Computed values

At the DFT (PBE) level, ScInSi2O7 in C2 shows a formation energy per atom of -2.7 eV per atom. At the DFT (PBE) level, Al₃In₂N₈Sc₃ in No. 8 shows a formation energy per atom of -1.0 eV per atom. At the DFT (PBEsol) level, CMoNTi in No. 156 (+1% uniaxial strain along [0001], other dimensions held) shows a N(E) within ~0.2 eV of EF of 0.892 states/eV per atom, a ⟨vF⟩ of 2.581 10⁵ m/s, a strain energy of 1.878 meV atom⁻¹ and a uniaxial tensile stress (negative in compression) of 5.808 GPa. According to DFT (r2SCAN), O₆Pb₂SnZr in No. 38 has a volume per atom of 14 Å3/atom. At the HSE06@PBE level, Al₂B₃GaN₆ in No. 8 (-3% uniaxial strain along [100]) shows a computed band gap of 5.5 eV. At the DFT (PBEsol) level, Au₃Cd in No. 221 shows a unit-cell edge length a of 4.124 Å, a mass density of 16.65 g cm⁻³ and a mean NN distance of 2.916 Å. According to DFT (PBE), a two-dimensional structure of ordered Sn₀.₇₅Ge₀.₂₅O has a unit-cell edge length a of 5.358 Å, a mean NN distance of 2.165 Å and a vertical height h between the lowest and highest atoms of 2.410 Å. According to PBE+U, CuEuIn₄ in No. 63 has a net magnetization of 0.0 μB per atom.